Compound & Space group & System & Method & Result \\
\hline
N-niobia & C2/m & (100) biaxial strain, ε = +3% & r²SCAN & hole mass (harmonic mean over directions) 8.896 m_e; energy relative to the unstrained cell 20.42 meV/atom; mean in-plane stress, positive in tension 7.620 GPa \\
hafnium cobalt germanide Hf$_{2}$CoGe & P2$_{1}$/m & - & HSE06 & density of states within about 0.2 eV of the Fermi level 0.602 states/eV per atom \\
FeBaO$_{2}$H & P4/mmm & 120-degree spiral spin configuration & HSE06 & magnetic moment 0.00 μB/atom \\
intermetallic Ta$_{4}$Co$_{7}$Ag & R$\bar{3}$m & -3% [1$\bar{1}$00] uniaxial strain & HSE06 & density of states within about 0.4 eV of the Fermi level 0.523 states/eV per atom; spin polarisation near the Fermi level 12.89 %; largest spin moment on one atom 2.098 μB \\